Relaxed structures from a DFT study of these cases:
- the reaction Si* + Htfac(g) → Si(tfac)* + H* (on O) (tfac = trifluoroacetylacetonate) at a top Si atom (originally bonded to 4 O) on amorphous SiO2 with 1.4 free OH per nm²
- a top Si atom (originally bonded to 4 O) carrying 1 tfac (the surface has 1 H on its O atoms; tfac = trifluoroacetylacetonate) on amorphous SiO2 with 1.4 free OH per nm²

They can include metastable forms and reference structures, such as a clean host or a free molecule. Learned potentials proposed many of the starting structures, and made any amorphous part.

A slab (C5F3H13O60Si29), relaxed in r2SCAN+rVV10 with the first 34 atoms held:
110
Lattice="12.0481 0 0 -0.1842 12.0409 0 0 0 30" pbc="T T F"
H 6.495 8.504 6
H 1.397 2.37 6.221
H 5.891 4.253 6.189
H 11.44 11.547 6.235
O 0.269 11.591 6.618
O 0.771 2.226 6.933
O 8.161 3.645 7.092
H 10.633 4.226 7.212
Si 6.606 3.958 7.436
Si 6.571 8.685 7.449
Si 0.771 0.764 7.654
O 7.192 10.182 7.744
H 2.94 4.14 7.884
Si 9.444 3.98 8.027
O 5.941 2.668 8.148
O 7.549 7.546 8.092
O 5.076 8.57 8.086
O 2.237 0.405 8.21
O 6.488 5.182 8.481
O 9.145 0.083 8.704
O 11.695 0.874 8.784
O 9.067 5.368 8.81
O 3.884 10.753 8.875
O 9.703 2.679 8.951
Si 7.654 6.183 8.968
Si 7.948 10.878 9.001
Si 3.326 0.06 9.346
Si 10.2 1.178 9.301
Si 4.285 9.267 9.312
O 8.806 9.659 9.647
O 2.968 8.441 9.835
O 6.863 11.426 10.101
O 5.329 9.28 10.562
O 2.308 11.819 10.685
Si 2.955 4.307 9.367
O 4.471 1.152 9.648
Si 5.326 2.514 9.627
O 2.984 5.894 9.582
O 4.323 3.713 9.996
O 1.728 3.656 10.23
O 7.348 6.413 10.539
O 6.579 2.628 10.634
Si 2.839 7.069 10.655
O 10.485 1.103 10.872
Si 9.116 9.485 11.292
O 1.413 6.913 11.412
O 9.133 3.253 11.535
Si 7.717 2.489 11.742
O 4.089 7.129 11.694
Si 7.092 11.603 11.674
O 8.139 0.919 11.833
Si 1.334 3.369 11.788
O 8.979 7.946 11.795
O 10.535 10.089 11.809
Si 10.433 2.33 11.92
O 11.771 3.22 11.894
Si 5.045 8.433 11.944
Si 7.67 6.988 12.017
O 7.968 10.32 12.082
Si 2.035 0.309 12.163
O 2.018 1.953 12.239
O 6.438 7.909 12.531
O 0.36 11.82 12.543
O 5.812 11.898 12.627
O 1.737 4.678 12.72
Si 1.139 6.224 12.859
O 4.29 9.445 12.922
O 7.832 5.809 13.113
Si 11.335 10.72 13.092
O 7.166 2.892 13.173
O 2.921 11.76 13.232
O 10.209 1.632 13.342
O 11.625 6.044 13.267
O 0.156 9.529 13.778
O 1.741 7.308 13.931
Si 3.69 10.519 13.953
Si 9.321 0.567 14.229
O 10.258 11.382 14.173
Si 6.285 0.022 14.257
O 7.718 11.718 14.303
H 11.923 3.19 14.424
Si 1.309 8.745 14.625
O 9.66 4.992 14.714
Si 8.072 5.396 14.689
Si 10.921 5.986 14.733
Si 7.355 2.576 14.754
O 2.604 9.7 14.826
O 4.932 11.105 14.856
O 6.146 1.484 14.981
O 8.731 1.795 15.215
O 7.294 4.091 15.312
O 10.389 7.411 15.267
C 0.065 3.107 15.496
H 0.69 2.236 15.68
O 7.69 6.617 15.664
H 8.364 7.305 15.724
H 11.083 7.971 15.683
O 0.024 5.485 15.816
H 11.133 2.969 15.96
C 0.696 4.35 16.003
O 0.634 8.45 16.067
C 1.895 4.357 16.646
H 1.086 7.754 16.601
H 2.397 3.406 16.756
F 4.76 4.689 16.779
C 2.564 5.507 17.181
O 2.181 6.666 17.25
C 3.974 5.192 17.749
F 4.558 6.27 18.247
F 3.894 4.263 18.723

A slab (C5F3H13O60Si29), relaxed in r2SCAN+rVV10 with the first 34 atoms held:
110
Lattice="12.0481 0 0 -0.1842 12.0409 0 0 0 30" pbc="T T F"
H 6.495 8.504 6
H 1.397 2.37 6.221
H 5.891 4.253 6.189
H 11.44 11.547 6.235
O 0.269 11.591 6.618
O 0.771 2.226 6.933
O 8.161 3.645 7.092
H 10.633 4.226 7.212
Si 6.606 3.958 7.436
Si 6.571 8.685 7.449
Si 0.771 0.764 7.654
O 7.192 10.182 7.744
H 2.94 4.14 7.884
Si 9.444 3.98 8.027
O 5.941 2.668 8.148
O 7.549 7.546 8.092
O 5.076 8.57 8.086
O 2.237 0.405 8.21
O 6.488 5.182 8.481
O 9.145 0.083 8.704
O 11.695 0.874 8.784
O 9.067 5.368 8.81
O 3.884 10.753 8.875
O 9.703 2.679 8.951
Si 7.654 6.183 8.968
Si 7.948 10.878 9.001
Si 3.326 0.06 9.346
Si 10.2 1.178 9.301
Si 4.285 9.267 9.312
O 8.806 9.659 9.647
O 2.968 8.441 9.835
O 6.863 11.426 10.101
O 5.329 9.28 10.562
O 2.308 11.819 10.685
Si 2.947 4.309 9.368
O 4.47 1.154 9.649
Si 5.322 2.519 9.628
O 2.969 5.896 9.593
O 4.317 3.717 9.992
O 1.721 3.654 10.231
O 7.349 6.413 10.538
O 6.566 2.646 10.647
Si 2.828 7.073 10.663
O 10.487 1.102 10.872
Si 9.122 9.49 11.294
O 1.403 6.922 11.424
O 9.134 3.258 11.527
Si 7.717 2.496 11.742
O 4.081 7.134 11.701
Si 7.096 11.608 11.672
O 8.136 0.928 11.814
Si 1.33 3.37 11.79
O 8.984 7.95 11.787
O 10.54 10.091 11.821
Si 10.429 2.33 11.915
O 11.767 3.217 11.897
Si 5.047 8.433 11.943
Si 7.677 6.994 12.012
O 7.974 10.327 12.082
Si 2.038 0.312 12.163
O 2.02 1.957 12.241
O 6.44 7.906 12.526
O 0.365 11.823 12.547
O 5.818 11.903 12.628
O 1.726 4.682 12.72
Si 1.117 6.225 12.868
O 4.303 9.454 12.917
O 7.851 5.812 13.103
Si 11.344 10.722 13.103
O 7.193 2.892 13.187
O 2.929 11.766 13.231
O 10.194 1.638 13.339
O 11.606 6.028 13.284
O 0.172 9.541 13.795
O 1.723 7.304 13.945
Si 3.701 10.525 13.948
Si 9.333 0.566 14.241
O 10.275 11.392 14.187
Si 6.295 0.023 14.256
O 7.729 11.726 14.295
H 11.786 3.258 14.425
Si 1.322 8.751 14.638
Si 8.02 5.419 14.688
Si 7.374 2.566 14.767
O 9.615 5.093 14.799
Si 10.898 6.062 14.756
O 2.625 9.698 14.821
O 4.941 11.108 14.857
O 6.159 1.482 14.988
O 8.748 1.787 15.24
O 10.427 7.509 15.237
O 7.3 4.078 15.333
C -0.029 3.159 15.488
O 7.492 6.67 15.55
H 0.579 2.27 15.636
H 11.102 8.046 15.698
O 0.007 5.53 15.836
H 11.055 3.044 15.991
C 0.656 4.381 15.974
O 0.689 8.48 16.103
H 6.914 6.489 16.294
C 1.897 4.341 16.541
H 2.374 3.374 16.595
H 1.139 7.766 16.609
C 2.631 5.46 17.038
F 4.551 3.976 17.121
F 4.919 6.111 17.144
O 2.288 6.629 17.157
C 4.066 5.151 17.549
F 4.077 5.136 18.889

A slab (C5F3H13O60Si29), relaxed in r2SCAN+rVV10 with the first 34 atoms held:
110
Lattice="12.0481 0 0 -0.1842 12.0409 0 0 0 30" pbc="T T F"
H 6.495 8.504 6
H 1.397 2.37 6.221
H 5.891 4.253 6.189
H 11.44 11.547 6.235
O 0.269 11.591 6.618
O 0.771 2.226 6.933
O 8.161 3.645 7.092
H 10.633 4.226 7.212
Si 6.606 3.958 7.436
Si 6.571 8.685 7.449
Si 0.771 0.764 7.654
O 7.192 10.182 7.744
H 2.94 4.14 7.884
Si 9.444 3.98 8.027
O 5.941 2.668 8.148
O 7.549 7.546 8.092
O 5.076 8.57 8.086
O 2.237 0.405 8.21
O 6.488 5.182 8.481
O 9.145 0.083 8.704
O 11.695 0.874 8.784
O 9.067 5.368 8.81
O 3.884 10.753 8.875
O 9.703 2.679 8.951
Si 7.654 6.183 8.968
Si 7.948 10.878 9.001
Si 3.326 0.06 9.346
Si 10.2 1.178 9.301
Si 4.285 9.267 9.312
O 8.806 9.659 9.647
O 2.968 8.441 9.835
O 6.863 11.426 10.101
O 5.329 9.28 10.562
O 2.308 11.819 10.685
Si 2.947 4.309 9.368
O 4.47 1.154 9.649
Si 5.322 2.519 9.628
O 2.969 5.896 9.593
O 4.317 3.717 9.992
O 1.721 3.655 10.231
O 7.349 6.413 10.538
O 6.565 2.647 10.649
Si 2.828 7.074 10.664
O 10.487 1.102 10.872
Si 9.123 9.49 11.294
O 1.402 6.922 11.424
O 9.133 3.258 11.527
Si 7.717 2.496 11.743
O 4.081 7.134 11.701
Si 7.096 11.608 11.672
O 8.136 0.928 11.812
Si 1.329 3.371 11.79
O 8.984 7.951 11.787
O 10.541 10.09 11.822
Si 10.428 2.329 11.915
O 11.766 3.218 11.896
Si 5.047 8.433 11.943
Si 7.677 6.995 12.011
O 7.975 10.327 12.082
Si 2.039 0.312 12.164
O 2.018 1.957 12.241
O 6.44 7.905 12.526
O 0.367 11.821 12.548
O 5.819 11.905 12.629
O 1.723 4.682 12.721
Si 1.117 6.226 12.869
O 4.304 9.454 12.918
O 7.854 5.811 13.102
Si 11.345 10.72 13.104
O 7.195 2.89 13.189
O 2.932 11.768 13.23
O 10.194 1.637 13.339
O 11.606 6.035 13.289
O 0.172 9.539 13.797
O 1.728 7.305 13.944
Si 3.703 10.527 13.948
Si 9.336 0.565 14.242
O 10.277 11.391 14.188
Si 6.297 0.023 14.257
O 7.731 11.726 14.295
H 11.771 3.264 14.426
Si 1.325 8.751 14.638
Si 8.019 5.419 14.685
Si 7.377 2.565 14.769
O 9.616 5.098 14.804
Si 10.901 6.064 14.762
O 2.625 9.701 14.82
O 4.943 11.109 14.857
O 6.162 1.48 14.991
O 8.752 1.785 15.242
O 7.307 4.077 15.335
O 10.431 7.508 15.253
C -0.022 3.157 15.482
O 7.469 6.672 15.53
H 0.595 2.271 15.61
H 11.111 8.045 15.709
O 0.013 5.527 15.838
H 11.074 3.029 16.004
C 0.665 4.379 15.965
O 0.696 8.477 16.105
H 6.975 6.497 16.334
C 1.913 4.339 16.518
H 2.389 3.371 16.568
H 1.151 7.763 16.605
F 4.607 4.02 16.939
C 2.658 5.457 17.003
O 2.321 6.628 17.124
F 4.933 6.142 17.225
C 4.095 5.128 17.497
F 4.088 4.95 18.827

A slab (C5F3H13O60Si29), relaxed in r2SCAN+rVV10 with the first 34 atoms held:
110
Lattice="12.0481 0 0 -0.1842 12.0409 0 0 0 30" pbc="T T F"
H 6.495 8.504 6
H 1.397 2.37 6.221
H 5.891 4.253 6.189
H 11.44 11.547 6.235
O 0.269 11.591 6.618
O 0.771 2.226 6.933
O 8.161 3.645 7.092
H 10.633 4.226 7.212
Si 6.606 3.958 7.436
Si 6.571 8.685 7.449
Si 0.771 0.764 7.654
O 7.192 10.182 7.744
H 2.94 4.14 7.884
Si 9.444 3.98 8.027
O 5.941 2.668 8.148
O 7.549 7.546 8.092
O 5.076 8.57 8.086
O 2.237 0.405 8.21
O 6.488 5.182 8.481
O 9.145 0.083 8.704
O 11.695 0.874 8.784
O 9.067 5.368 8.81
O 3.884 10.753 8.875
O 9.703 2.679 8.951
Si 7.654 6.183 8.968
Si 7.948 10.878 9.001
Si 3.326 0.06 9.346
Si 10.2 1.178 9.301
Si 4.285 9.267 9.312
O 8.806 9.659 9.647
O 2.968 8.441 9.835
O 6.863 11.426 10.101
O 5.329 9.28 10.562
O 2.308 11.819 10.685
Si 2.955 4.298 9.367
O 4.471 1.152 9.648
Si 5.328 2.512 9.628
O 2.972 5.886 9.581
O 4.33 3.714 9.997
O 1.732 3.627 10.22
O 7.328 6.423 10.535
O 6.586 2.611 10.634
Si 2.842 7.064 10.651
O 10.471 1.097 10.875
Si 9.123 9.475 11.289
O 1.429 6.922 11.424
O 9.135 3.237 11.555
O 4.105 7.114 11.678
Si 7.09 11.588 11.676
Si 7.714 2.483 11.754
Si 1.341 3.353 11.782
O 8.966 7.937 11.797
O 10.547 10.062 11.801
O 8.126 0.911 11.878
Si 10.44 2.315 11.937
O 11.779 3.202 11.9
Si 5.026 8.438 11.939
Si 7.636 7.011 12.008
O 7.983 10.318 12.079
Si 2.029 0.291 12.167
O 2.017 1.935 12.243
O 6.429 7.953 12.533
O 0.357 11.794 12.548
O 5.801 11.854 12.622
O 1.772 4.663 12.693
Si 1.138 6.195 12.85
O 4.239 9.431 12.903
O 7.714 5.83 13.113
Si 11.339 10.684 13.097
O 7.15 2.911 13.176
O 11.615 5.965 13.171
O 2.908 11.748 13.247
O 10.23 1.609 13.358
O 0.147 9.494 13.788
O 1.668 7.257 13.974
Si 3.657 10.49 13.96
Si 9.31 0.535 14.212
O 10.241 11.347 14.16
O 7.705 11.677 14.312
Si 6.088 12.011 14.252
O 9.594 4.804 14.469
Si 8.049 5.302 14.614
Si 10.924 5.692 14.61
H 0.754 2.334 14.666
Si 7.328 2.533 14.748
Si 1.278 8.709 14.679
O 2.586 9.663 14.832
O 4.918 11.058 14.854
O 6.119 1.444 14.956
O 8.705 1.761 15.191
O 7.258 4.048 15.337
O 10.637 7.154 15.25
O -0.017 4.81 15.46
H 1.96 3.218 15.587
O 7.866 6.578 15.608
C 1.004 2.699 15.668
H 9.79 7.222 15.716
C -0.055 3.643 16.107
H -0.049 7.99 16.239
O 0.786 8.476 16.193
H 1.094 1.846 16.337
H 7.863 6.338 16.543
C 11.089 3.324 17.074
O 9.794 5.32 17.238
H 11.174 2.339 17.513
C 10.046 4.168 17.566
F 8.524 2.426 18.146
C 9.142 3.514 18.644
F 8.208 4.359 19.071
F 9.869 3.116 19.702
